{"compound": "Ca₂OBrI", "space_group": "C2/m", "method": "r²SCAN+D4", "average volume per atom [A^3/atom]": 28}
{"compound": "In₃AlN₃Sb", "space_group": "R3m", "method": "PBEsol", "remark": "without LO-TO splitting", "highest phonon wavenumber at q = 0 (without LO–TO splitting) [cm⁻¹]": 587}
{"compound": "B8 barium oxide", "method": "PBEsol", "G_VRH [GPa]": 30.08, "Hill Young's modulus EH [GPa]": 79.79, "elastic modulus C11 [GPa]": 115.4, "elastic modulus C12 [GPa]": 67.46, "elastic modulus C13 [GPa]": 38.17, "observed": "BaO (Fm-3m): shear modulus = 36.7 GPa"}
{"compound": "La₂PtPb₃", "space_group": "Imm2", "method": "PBEsol", "average volume per atom [A^3/atom]": 29}
{"compound": "Sc₂MnNiAu₈", "space_group": "I4/mmm", "method": "AM05", "D(E) averaged from about 0.4 eV below to about 0.4 eV above EF [states/eV per atom]": 0.552, "spin polarization near the Fermi level [%]": -10.95, "max. atomic spin moment ms [Bohr magnetons]": 4.038}
{"compound": "AuIn₃Sb₂Te₂", "space_group": "P4̄m2", "method": "optB88-vdW", "E_form [eV atom⁻¹]": -0.1}
{"compound": "CsRbLi2Zn2O4", "space_group": "C222", "system": "-2% uniaxial strain along [001]", "method": "r²SCAN+D3(BJ)-ATM", "lowest optical phonon frequency at Γ (imaginary shown as negative) [cm⁻¹]": 53.08, "average high-frequency dielectric constant": 3.422, "orientationally averaged refractive index in the long-wavelength limit": 1.850}
{"compound": "Ta₄NiAl", "space_group": "I422", "method": "MACE-MPA-0 (machine-learned potential)", "elastic modulus C44 [GPa]": 53.64, "polycrystalline Poisson's ratio ν (Hill average)": 0.360, "polycrystalline longitudinal sound velocity [km/s]": 4.638, "shear sound speed (polycrystalline) [km/s]": 2.171, "θD^el [K]": 285.7}
{"compound": "Mg₅CdPt₄Au₂", "space_group": "I4/mmm", "system": "under 10 GPa pressure", "method": "PBEsol", "D(E) averaged from about 0.4 eV below to about 0.4 eV above EF [states/eV per atom]": 0.231}
{"compound": "KCdBiCl6", "space_group": "P312", "method": "PBEsol", "remark": "without LO-TO splitting", "highest phonon wavenumber at q = 0 (without LO–TO splitting) [cm⁻¹]": 246}
{"compound": "Ir6SiGe", "space_group": "I-42m", "method": "HSE06", "E_form [eV atom⁻¹]": -0.4}
{"compound": "Hg₂SnSiAs₄", "space_group": "I4̄2m", "method": "r²SCAN+SOC", "E_form [eV atom⁻¹]": 0.0}
{"compound": "CuInBi", "space_group": "P63mc", "system": "on the lattice of AuInBi", "method": "PET-OMat-S (machine-learned potential)", "remark": "without LO-TO splitting", "highest phonon wavenumber at q = 0 (without LO–TO splitting) [cm⁻¹]": 121}
{"compound": "SrMg₂Cu", "space_group": "R3m", "system": "constrained to the SrMg₂Pt lattice", "method": "HSE06", "calculated bandgap energy [eV]": 0.0}
{"compound": "NaMgSb", "space_group": "P4/nmm", "method": "GW (G0W0@r²SCAN)", "calculated smallest direct gap [eV]": 2.107}
{"compound": "Sr₄As₂ClBr", "space_group": "P2/m", "system": "+2% biaxial strain parallel to (100), zero out-of-plane strain", "method": "PBEsol", "remark": "doubtful", "average high-frequency dielectric constant": 5.843, "orientationally averaged refractive index in the long-wavelength limit": 2.417}